Calculated properties

r2SCAN+SOC run on NbZn₂Ga in P4/mmm, neutral Ga-on-Nb antisite defect, 32-atom cell finished: D(E) averaged from about 0.4 eV below to about 0.4 eV above EF = 0.229 states/eV per atom
HSE06 run on Zr₄CuN₂ in P2₁/m, neutral vacant Zr site (4-fold site), 28-atom cell finished: D(E) averaged from about 0.4 eV below to about 0.4 eV above EF = 0.416 states/eV per atom
rev-vdW-DF2 run on SnPtSe₄ in P3̄m1, neutral Se-on-Pt antisite defect, 24-atom cell finished: D(E) averaged from about 0.4 eV below to about 0.4 eV above EF = 0.251 states/eV per atom
r2SCAN run on Ba₂Au₃Ga₄Ge in P4̄m2, neutral vacant Au site (4-fold site), 30-atom cell finished: D(E) averaged from about 0.4 eV below to about 0.4 eV above EF = 0.441 states/eV per atom
optB88-vdW run on TiNi₃Si₈ in R3̄m finished: D(E) averaged from about 0.4 eV below to about 0.4 eV above EF = 0.402 states/eV per atom
rev-vdW-DF2 run on ordered HfS₀.₂₅Se₁.₂₅Te₀.₅ in P3m1, neutral Te-on-Se antisite defect (site 2 of 5), 36-atom cell finished: D(E) averaged from about 0.4 eV below to about 0.4 eV above EF = 0.234 states/eV per atom
TASK run on Zr₂NbPt₉ in P4/mmm (remark: doubtful: the average over energy may be far from the value at the Fermi level itself, and can even change the other way) finished: D(E) averaged from about 0.4 eV below to about 0.4 eV above EF = 0.602 states/eV per atom
PBEsol run on Cr₂AgS₄ in I4₁/amd finished: D(E) averaged from about 0.4 eV below to about 0.4 eV above EF = 0.445 states/eV per atom, spin polarisation near the Fermi level = 79.96 %, maximum spin magnetic moment on a single atom = 2.578 Bohr magnetons
HSE06 run on TiTaSn4 in I4/mcm, Zr substituting for Ta, 1 in 4 finished: D(E) averaged from about 0.4 eV below to about 0.4 eV above EF = 0.468 states/eV per atom
EV93 run on Nb₇Rh₆ in R3̄m finished: D(E) averaged from about 0.4 eV below to about 0.4 eV above EF = 0.911 states/eV per atom
r2SCAN-L run on InAl₅N₃P₃ in P3m1 finished: D(E) averaged from about 0.4 eV below to about 0.4 eV above EF = 0.070 states/eV per atom
HSE06 run on Mn₃FeC₄ in Pmm2 (remark: doubtful: the cell isn't fully relaxed) finished: D(E) averaged from about 0.4 eV below to about 0.4 eV above EF = 0.286 states/eV per atom, spin polarisation near the Fermi level = 15.54 %, maximum spin magnetic moment on a single atom = 3.245 Bohr magnetons